According to TASK, near-interfacial V_O defect containing 2 added H atoms, a-HfO2 on a-InGa3Zn2O8 (0.7 Å into the amorphous InGa3Zn2O8 from interface 1) (remark: one site in one model; shallow levels aren't counted; the passivant doesn't stay bonded at the defect; includes a wider rearrangement of the stack) has a stable charge with the Fermi level at the VBM of amorphous InGa3Zn2O8 of 4 e and a stable charge with the Fermi level at the CBM of amorphous InGa3Zn2O8 of 2 e.

At the HSE06 level, Mg on Ga's site near the interface of amorphous Al2O3 on amorphous InGa3Zn2O8 (0.3 Å into the amorphous InGa3Zn2O8 from interface 1, at a site bonded to 4 O) (remark: one site in one model; shallow levels aren't counted) shows a stable charge with the Fermi level at the VBM of amorphous InGa3Zn2O8 of 0.00 e and a stable charge with the Fermi level at the CBM of amorphous InGa3Zn2O8 of -1 e.